Computed values

* tetragonal Rh₂CaGe₂(100) [I4/mmm], 6.2 Å thick film: HSE06 (remark: doubtful: it includes the strain energy of another functional's geometry) surface energy γ 1.54 J/m^2
* tetragonal Sn₂Pb₂SSe₃(110) [P4mm], 14.9 Å thick film: PET-OMat-S (machine-learned potential) surface energy γ 0.14 J/m^2
* cubic TaGe(001) [P2₁3], 5.1 Å thick film: HSE06 (remark: doubtful: it includes the strain energy of another functional's geometry) surface energy γ 2.02 J/m^2
* orthorhombic Ir₅Ti₆(010) [Cmmm], 12.7 Å thick film: r²SCAN surface energy γ 1.99 J/m^2
* cubic ruthenium monohydride (RuH) [Fm3̄m], (110) surface plane, 9.8 Å thick film: LDA (remark: doubtful: it includes the strain energy of another functional's geometry) surface energy γ 2.86 J/m^2
* YFeF6 [Fm-3m], (110) surface, 8.7 Å film: HSE06 (remark: doubtful: it includes the strain energy of another functional's geometry) surface energy γ 1.20 J/m^2
* CaBi2O4 [C2/m], (001) surface, 6.1 Å film: vdW-DF3-opt2 (remark: doubtful: it includes the strain energy of another functional's geometry) surface energy γ 0.34 J/m^2
* tetragonal Zn₄CuIr₃(100) [I4/mmm], 8.4 Å thick film: PET-MAD-S 1.6 (machine-learned potential) surface energy γ 1.77 J/m^2
* SrNiCu2 [R3m], (11-20) surface, 4.1 Å film: MS1 (remark: doubtful: it includes the strain energy of another functional's geometry) surface energy γ 1.11 J/m^2
* tetragonal CuAgSb(001) [I4/mmm], 12.6 Å thick film: r²SCAN surface energy γ 0.45 J/m^2
* rhombohedral YbCsS₂(112̄0) [R3̄m], 4.0 Å thick film: PBEsol surface energy γ 0.41 J/m^2
* rhombohedral ZnCd₂MgS₄(112̄0) [R3m], 4.0 Å thick film: SevenNet-l3i5+D3(BJ) (machine-learned potential) surface energy γ 0.51 J/m^2